DFT results

Compound	Symmetry	Theory	States at the Fermi level per eV per atom of its element (Ba 5d)	States at the Fermi level per eV per atom of its element (Pt 5d)	States at the Fermi level per eV per atom of its element (Au 5d)
rhombohedral Ba₈PtAu₄	R-3m, rhombohedral	r²SCAN	0.59	0.043	0.016